near-interface C dangling bond (three C–Si back bonds) in model 3 of polar-face 4H-SiC/SiO₂ after H addition, 4H-SiC(000-1) C-face/SiO₂, interface no. 2, 0.9 Å on the semiconductor side / DFT-r2SCAN (remark: one site in one model; a lower structure may be missing; the same calculation in HSE06 missed its lab check) / binding energy (positive if bound) relative to interstitial H 5.0 Å into the 4H-SiC (Fermi level at the VBM of 4H-SiC): 2.96 eV / binding energy (positive if bound) relative to interstitial H 5.0 Å into the 4H-SiC (Fermi level at mid-gap of 4H-SiC): 4.26 eV / binding energy (positive if bound) relative to interstitial H 5.0 Å into the 4H-SiC (Fermi level at the CBM of 4H-SiC): 1.96 eV